compound & space group & measured & method & result \\
\hline
Li2Tl2SiO4 & I-42m & - & r2SCAN & density 5.93 g/cm³; energy above competing phases 101 meV/atom; cohesive energy 4.54 eV/atom \\
monoclinic CdCl$_2$·2H$_2$O & C2/m, No. 12 & - & r2SCAN+D4 & density 2.94 g/cm³; energy above competing phases 6 meV/atom \\
hexagonal ZnLiSi & P$\bar{6}$m2, No. 187 & - & r2SCAN & density 3.62 g/cm³; cohesive energy 2.73 eV/atom; states at Fermi level 0.194 per eV per atom \\
rhombohedral barium titanate & - & BaTiO3 (perovskite, P4mm): density = 6.02 g/cm³ & r2SCAN & density 5.94 g/cm³; energy above competing phases -41 meV/atom; cohesive energy 6.46 eV/atom \\
monoclinic lanthanum diselenide & P2$_1$/c, No. 14 & - & r2SCAN+rVV10 & density 6.33 g/cm³; energy above competing phases -11 meV/atom; cohesive energy 5.25 eV/atom \\
Cu2Sn3S7 & P63 & - & r2SCAN & density 4.68 g/cm³; energy above competing phases 109 meV/atom; cohesive energy 3.55 eV/atom; states at Fermi level 0.03 per eV per atom \\
Ga7Al & Pm & - & r2SCAN+rVV10 & density 5.62 g/cm³; energy above competing phases 16 meV/atom; cohesive energy 3.10 eV/atom; states at Fermi level 0.14 per eV per atom \\
tetragonal AgRb$_2$SbCl$_6$ & I4/m, No. 87 & - & r2SCAN+rVV10 & density 3.55 g/cm³; energy above competing phases 6 meV/atom; cohesive energy 3.08 eV/atom \\
Na2LiPr3Cl12 & P3 & - & r2SCAN+rVV10 & density 3.59 g/cm³; energy above competing phases 30 meV/atom \\
Al2O3 & Pna21 & density = 3.72 g/cm³ (κ); Al2O3 (phase not stated): cohesive energy = 6.378 eV per atom (atomization enthalpy at 298 K, from tabulated formation and atomization enthalpies, thermochemical cycle) & r2SCAN & density 3.77 g/cm³; energy above competing phases 24 meV/atom; cohesive energy 6.43 eV/atom \\
monoclinic YCCl & C2/m, No. 12 & - & r2SCAN+rVV10 & density 3.84 g/cm³ \\
Na3BaSrN & R3m & - & r2SCAN & density 2.39 g/cm³; energy above competing phases 8 meV/atom; cohesive energy 2.29 eV/atom; states at Fermi level 0.43 per eV per atom \\